Simulation summary

DFT-PBEsol run on coherently strained Cu on Pt(110) (remark: the same calculation in r2SCAN+rVV10 missed its lab check on wetting; two layers have merged into one denser, buckled layer) finished: film growth energy per atom for monolayer 3, referenced to the relaxed bulk metal = -0.10 eV
rev-vdW-DF2 run on coherently strained Co on V(110) (remark: the same calculation in r2SCAN+rVV10 missed its lab check on wetting; a layer relaxed to another structure in this method) finished: film growth energy per atom for monolayer 3, referenced to the relaxed bulk metal = 0.17 eV
rev-vdW-DF2 run on coherently strained Ir on Au(110) (remark: the same calculation in r2SCAN+rVV10 missed its lab check on wetting; two layers have merged into one denser, buckled layer) finished: film growth energy per atom for monolayer 3, referenced to the relaxed bulk metal = 0.51 eV
r²SCAN+rVV10 run on pseudomorphic Co film on the bare cubic TaN(100) surface (remark: this method missed its lab check on wetting; includes a change of the substrate itself; a soft, vacancy-free slab, unlike the real crystal; the slab's layers can slide, which moves energies by 0.2 eV; the reference is hcp Co, though this method puts fcc lower) finished: film growth energy per atom for monolayer 3, referenced to the relaxed bulk metal = 0.17 eV
DFT-PBEsol run on coherently strained W on Zr(0001) (remark: the same calculation in r2SCAN+rVV10 missed its lab check on wetting; a layer relaxed to another structure in this method) finished: film growth energy per atom for monolayer 3, referenced to the relaxed bulk metal = 1.00 eV
DFT-PBEsol run on coherently strained Ir on Ag(110) (remark: the same calculation in r2SCAN+rVV10 missed its lab check on wetting; two layers have merged into one denser, buckled layer) finished: film growth energy per atom for monolayer 3, referenced to the relaxed bulk metal = 0.75 eV
r²SCAN+rVV10 run on coherently strained Ta on Pd(100) (remark: this method missed its lab check on wetting; the program warned about an electronic state; the slab's magnetism may be an artefact) finished: film growth energy per atom for monolayer 3, referenced to the relaxed bulk metal = 0.32 eV
r²SCAN+rVV10 run on coherently strained Ni on Pd(110) (remark: this method missed its lab check on wetting; the slab's magnetism may be an artefact; two layers have merged into one denser, buckled layer) finished: film growth energy per atom for monolayer 3, referenced to the relaxed bulk metal = -0.08 eV
RPBE run on coherently strained Re on Au(110) (remark: the same calculation in r2SCAN+rVV10 missed its lab check on wetting) finished: film growth energy per atom for monolayer 3, referenced to the relaxed bulk metal = -0.11 eV
RPBE run on coherently strained Ru on Ni(111) (remark: the same calculation in r2SCAN+rVV10 missed its lab check on wetting) finished: film growth energy per atom for monolayer 3, referenced to the relaxed bulk metal = 0.54 eV